crystal, space group, method, result
Cl4 In1 Na1 Tl2, P2/m, r2SCAN+rVV10, nearest neighbours (Na–Cl) 2.87 Å; nearest neighbours (In–Cl) 3.08 Å; nearest neighbours (Tl–Cl) 3.10 Å
Ag2 Sr1 Y1, Amm2, r²SCAN, nearest neighbours (Ag–Ag) 3.00 Å; nearest neighbours (Y–Ag) 3.07 Å; nearest neighbours (Sr–Ag) 3.14 Å
GdRuIrSi2, I-4m2, r²SCAN, nearest neighbours (Ir–Si) 2.38 Å; nearest neighbours (Ru–Si) 2.38 Å; nearest neighbours (Gd–Si) 3.18 Å
Rb2Hg2ThI6, C2/m, r2SCAN+rVV10, nearest neighbours (Th–I) 3.07 Å; nearest neighbours (Rb–I) 3.63 Å; nearest neighbours (Hg–I) 3.72 Å
Ga1 Ru5 Zr4, P4/mmm, r²SCAN, nearest neighbours (Ru–Ga) 2.69 Å; nearest neighbours (Zr–Ru) 2.76 Å
C20H8Br2O2, P2_1/c, r2SCAN+rVV10, nearest neighbours (C–H) 1.08 Å; nearest neighbours (C–O) 1.22 Å; nearest neighbours (C–C) 1.38 Å; nearest neighbours (C–Br) 1.90 Å
Sr2PdCu3Ge4, P-4m2, r²SCAN, nearest neighbours (Cu–Ge) 2.50 Å; nearest neighbours (Pd–Ge) 2.51 Å; nearest neighbours (Sr–Cu) 3.29 Å
Ca1 Cl6 Rb1 Sc1, P-31c, r2SCAN+rVV10, nearest neighbours (Sc–Cl) 2.50 Å; nearest neighbours (Ca–Cl) 2.72 Å; nearest neighbours (Rb–Cl) 3.23 Å
Au1 Ba2 In4 Pd3, P-4m2, r²SCAN, nearest neighbours (Pd–In) 2.70 Å; nearest neighbours (Au–In) 2.76 Å; nearest neighbours (Ba–Pd) 3.51 Å
F4 In1 Li1, Pbcn, r²SCAN, nearest neighbours (Li–F) 1.94 Å; nearest neighbours (In–F) 2.03 Å
Ni5 Th3, P-62m, r²SCAN, nearest neighbours (Ni–Ni) 2.63 Å; nearest neighbours (Th–Ni) 2.81 Å
Ba3 Mn1 N4, Pbca, r²SCAN, nearest neighbours (Mn–N) 1.71 Å; nearest neighbours (Ba–N) 2.63 Å
BiSbTe3, P21/m, r2SCAN+rVV10, nearest neighbours (Sb–Te) 2.98 Å; nearest neighbours (Bi–Te) 3.01 Å
Ba2 Bi1 Mg1 O6, Fm-3m, r²SCAN, nearest neighbours (Mg–O) 2.08 Å; nearest neighbours (Bi–O) 2.09 Å; nearest neighbours (Ba–O) 2.95 Å
K3CaMg2F9, P-3m1, r²SCAN, nearest neighbours (Mg–F) 1.97 Å; nearest neighbours (Ca–F) 2.20 Å; nearest neighbours (K–F) 2.88 Å
Ag1 Pd2 Zn9, P4/mmm, r²SCAN, nearest neighbours (Pd–Zn) 2.68 Å; nearest neighbours (Zn–Zn) 2.68 Å; nearest neighbours (Ag–Zn) 2.74 Å